Simulation summary

Compound	Space group	Case	Theory	Remark	Result	experiment
LaPdSi	P-6m2, #187	-	LAK	-	formation energy -0.89 eV/atom	-
MgCd₅S₆	Cm, #8	-	DFT-PBEsol	-	lowest optical phonon at the zone centre (negative if imaginary) 43.05 cm⁻¹; mean electronic relative permittivity 5.864; long-wavelength refractive index (mean over directions) 2.422	-
HfIr₂Cu	P4/mmm, #123	-	optPBE-vdW	-	bulk modulus 221 GPa	-
Ta₂CO	P4/mmm, #123	-	rev-vdW-DF2	-	lowest optical phonon at the zone centre (negative if imaginary) -149.5 cm⁻¹	-
MoNbPd₄	Pmmm, #47	-	hybrid DFT (HSE06)	-	density of states within about 0.2 eV of the Fermi level 0.498 states/eV per atom	-
Cd₂InGa₃O₈	R-3m, #166	-	DFT-PBEsol	doubtful: two programs disagree under PBEsol	hole mass (harmonic mean over directions) 2.623 m_e	-
CsInBr3	Imm2	-4.5% biaxial strain in the (001) plane	hybrid DFT (HSE06)	-	theoretical band gap 3.56 eV	-
Cu2AgAl3O6	C2/m	-	DFT (LDA)	-	energy of mixing from CuAlO2 and AgAlO2 in the R-3m structure 14.25 meV/atom	-
IrCuAl₄	C2/m, #12	-	r2SCAN+SOC	-	formation energy -0.42 eV/atom	-
InAl₃AsSb₃	Cm, #8	+2% (001) biaxial strain	DFT (r2SCAN)	-	lowest optical phonon at the zone centre (negative if imaginary) 45.23 cm⁻¹	-
Sc₃GaAlN₅	R3m, #160	[0001] axis strained by +3%, remaining dimensions unchanged	DFT (r2SCAN)	-	energy relative to the unstrained cell 11.52 meV/atom; uniaxial stress, positive in tension 9.286 GPa	-
ScTaO₄	I-4m2, #119	-	DFT (LDA)	-	volume 12.8 Å³/atom	-
HfPdCuIn	F-43m	-	PET-OMat-S (machine-learned potential)	-	bulk modulus 131 GPa	-
NbCr₃C₄	Pm-3m, #221	-	hybrid DFT (HSE06)	-	theoretical band gap 0.00 eV	-
Au₂AgSn	Pm, #6	-	DFT-PBEsol	-	mean distance from the Ag site to its 7 nearest neighbours 2.877 Å	-
HfPbSe3Te	P3m1	+2.4% biaxial strain in the (0001) plane, other dimensions held	SCAN+rVV10	-	theoretical band gap 0.00 eV	-
MgCu₂SiSe₄	Pmn2₁, #31	-	r2SCAN+rVV10+SOC	-	theoretical smallest direct gap 1.344 eV	-
TiV₃In₂C₂	P3m1, #156	-	DFT (r2SCAN)	-	density of states within about 0.2 eV of the Fermi level 0.608 states/eV per atom	-
Sn₂Si₄GeC	Cmm2, #35	-	hybrid DFT (HSE06)	doubtful: it includes the strain energy of another functional's geometry	energy of mixing from Sn2Si5C and Sn2Ge5C in the Cmm2 structure -8.354 meV/atom	-
cubic SnO₂	Pa-3, #205	-	PET-MAD-S 1.6 (machine-learned potential)	-	lowest optical phonon at the zone centre (negative if imaginary) 110.8 cm⁻¹	-
Ag₃InGa₂Te₆	C2, #5	-	DFT (r2SCAN)	-	mean distance from Ga to its 4 nearest neighbours 2.660 Å; mean distance from In to its 4 nearest neighbours 2.838 Å	-
Ga₃B₄P₇	I-4m2, #119	at a pressure of 6 GPa	MACE-MPA-0 (machine-learned potential)	-	lowest optical phonon at the zone centre (negative if imaginary) 70.87 cm⁻¹	-
ilmenite-type CdSnO₃	-	-2.4% (10-10) biaxial strain	DFT-PBEsol	doubtful	static dielectric constant 12.2	-
Ga₂Te₃	Cc, #9	-	GLLB-SC	-	theoretical band gap 1.37 eV	Ga2Te3 (F-43m): band gap 1.3 eV